r²SCAN-D4/SMD//B3LYP-D4 predicts that the aqueous cleavage of the Si-C bond of Si(OH)2F-CH2SiH3 (a cluster model of SiC or SiCO) by water (helped by ethylenediamine) (3 added explicit waters, c(etchant) = 1 mol/L, along the associative path) (remark: this method missed its lab check; the change with temperature is unreliable) has a log₁₀(k_TST/s⁻¹) per bond (80 °C, [etchant] = 1 M) of -4.5.
harmonic transition-state theory on r²SCAN+rVV10//rev-vdW-DF2 gives the reaction AlH3(N(CH3)3)* → AlH2(N(CH3)3)* + H* on Al/Sc-terminated Al3Sc(111) precovered with 3.4 N(CH3)2 per nm² (1.16 nm² cell) (remark: the same calculation in rev-vdW-DF2 missed its lab check on clean surfaces' barriers; the layer rearranges into a higher form than its reference, and a lower one may exist; may be too fast, as any rise to the separated fragments isn't counted) a log10(reaction probability per collision from the gas) at 300 °C, site blocking by the layer ignored of -0.4.